Computed values

Formula, Symmetry, Case, Functional, Work function [eV], experiment
CsTiTa2S6, P-62m, (0001) surface, r²SCAN, 1.81, -
Pt2PdSi (010), "Cmcm, No. 63", -, r²SCAN, 5.22, -
alpha-Hg, R-3m, (20-25) surface, r2SCAN+rVV10, 4.42, "Hg (solid, R-3m): work function 4.46 eV (polycrystal, 173 K, photoemission)"
Nb4PtZn2 (201), "Cmmm, No. 65", -, r²SCAN, 4.12, -
TaW2Pd (112), "P4_2/mmc, No. 131", -, r²SCAN, 4.33, -
NaHf6TaC6Bi2 (0001), "P-3m1, No. 164", -, r²SCAN, 2.85, -
NaLa4Rh6Ga6 (211), "Im-3m, No. 229", -, r²SCAN, 3.45, -
TaS5 (012), "P2_1/m, No. 11", -, r2SCAN+D4, 4.88, -
Os2GaAl3 (100), "C2, No. 5", -, r2SCAN+rVV10, 4.80, -
Hf2Zr2Tl2C3 (0001), "P-3m1, No. 164", -, r²SCAN, 4.41, -
MnAs (10-10), "P6_3/mmc, No. 194", -, r²SCAN, 4.57, -
Hf2OsSi2 (201), "P4/mbm, No. 127", -, r²SCAN, 4.31, -
K3Pd8Hg (0001), "P6_3/mmc, No. 194", -, r²SCAN, 2.54, -
Hf3Nb2Si3 (0001), "P6_3/mcm, No. 193", -, r²SCAN, 3.51, -
Ni2Pt2Zn3Ge (104), "P4/mmm, No. 123", spin polarization neglected, r²SCAN, 4.92, -
Rh4Zn2SnGe (113), "P4/mmm, No. 123", -, r2SCAN+rVV10, 4.68, -